Simulation summary

- amorphous HfO2 with 6.7 OH per 100 Å² of surface, reaction HfCl4 → HfCl3* + Cl* at a full inhibitor layer of CF3C2H4SH (bound by CF3C2H4SH + OH* → C3H4SF3* + H2O; 3.3 per nm²), 1.19 nm² surface unit cell, gas-phase pressure of 10 Pa: transition-state theory on HSE06-D3(BJ)//r²SCAN+rVV10 (remark: not checked against measurements; from a constrained structure, not a true saddle; one patch of a glass that a learned potential made; the product can fall back, so it assumes a further step that takes 1 s; the top may be a constrained point on the way into the layer; with estimated vibrations) log₁₀ of the net reaction rate per surface site (s⁻¹) at 150 °C, side reactions ignored -6.8, log₁₀ of the net reaction rate per surface site (s⁻¹) at 250 °C, side reactions ignored -6.5, log₁₀ of the net reaction rate per surface site (s⁻¹) at 350 °C, side reactions ignored -7.6